Simulation summary

crystal  space group  system  theory  remark  result  expt.
Nb8AsP7  Cmm2  +1.6% biaxial strain in the (010) plane  hybrid DFT (HSE06)  -  mean atomic volume 16 Å³/atom  -
Cu2GeS2Te  Imm2  -2% uniaxial strain along [010]  DFT (r2SCAN)  -  mean atomic volume 21 Å³/atom  -
CuAgHf4  P4/mmm  -  DFT-PBEsol  -  density of states within about 0.4 eV of the Fermi energy 0.576 states/eV per atom  -
NbNaCs2Se4  I-42m  -  optB88-vdW  -  calculated band gap 1.7 eV  -
AuPtAg10  Fmmm  -  DFT (r2SCAN)  -  first-shell Au bond distance (max.) 2.893 Å  -
NaLi2SbBr6  R-3  on the lattice of NaLi2AsBr6  DFT-PBEsol  without LO-TO splitting  highest phonon wavenumber at q = 0 (without LO–TO splitting) 293 cm⁻¹  -
Cu2GaZn3  P-4m2  on the lattice of Cu2GaAl3  r2SCAN+rVV10  -  density of states within about 0.2 eV of the Fermi energy 0.310 states/eV per atom  -
VTa5  P4/mmm  -  HSEsol  without LO-TO splitting  highest phonon wavenumber at q = 0 (without LO–TO splitting) 217 cm⁻¹  -
manganese disilicide (MnSi2)  P6422  -  HISS  doubtful; without LO-TO splitting  highest phonon wavenumber at q = 0 (without LO–TO splitting) 343 cm⁻¹  -
Ta2VTiC4  P2/m  -  hybrid DFT (HSE06)  -  calculated band gap 0.0 eV  -
W3MoO12  Pm  -0.8% biaxial strain in the (001) plane  DFT-PBEsol  without LO-TO splitting  highest phonon wavenumber at q = 0 (without LO–TO splitting) 1044 cm⁻¹  -
beta-tin  I41/amd  -1.2% uniaxial strain along [100]  DFT (r2SCAN)  doubtful  strain energy Es -0.175 meV per atom  -
GdSeF  P4/nmm  -  DFT (r2SCAN)  -  calculated band gap 1.2 eV  -
Pb7Ge4Si  P3m1  -  r2SCAN+SOC  -  ΔEf 0.3 eV/atom  -
lead sulfide (PbS)  R3m  -  revTPSS  -  calculated smallest direct gap 1.855 eV  PbS (rocksalt, Fm-3m): smallest direct gap 0.41 eV (300 K, direct)
LiBiCl6  P312  -  PET-MAD-S 1.6 (machine-learned potential)  without LO-TO splitting  highest phonon wavenumber at q = 0 (without LO–TO splitting) 282 cm⁻¹  -
SiGe3O8  P2/m  -  DFT-PBEsol  without LO-TO splitting  highest phonon wavenumber at q = 0 (without LO–TO splitting) 861 cm⁻¹  -
NiMo  P21/m  -  DFT-PBEsol  doubtful  mean Fermi speed 3.235 10⁵ m/s  -
rock-salt yttrium monoselenide  -  -  DFT-PBEsol  -  density of states within about 0.4 eV of the Fermi energy 0.486 states/eV per atom; highest Γ-point phonon frequency of the simulation cell 212.9 cm⁻¹  -
WNi2  Immm  on the lattice of WPt2  EAM (force field)  without LO-TO splitting  highest phonon wavenumber at q = 0 (without LO–TO splitting) 138 cm⁻¹  -
Zn2GeSiN4  I-42m  -1% uniaxial strain along [001]  GW (G0W0@r2SCAN)  -  calculated smallest direct gap 3.442 eV  -
FeScF6  R-3  -  DFT (r2SCAN)  -  lowest optical-branch frequency at the BZ center (negative for an imaginary mode) 91.74 cm⁻¹  -
LaY2LuO6  P3m1  -0.5% biaxial strain in the (0001) plane  DFT-PBEsol  -  calculated band gap 3.9 eV  -
ZrCrGe  I4/mmm  -  DFT-PBEsol  -  density of states within about 0.4 eV of the Fermi energy 0.770 states/eV per atom; highest Γ-point phonon frequency of the simulation cell 316.8 cm⁻¹  -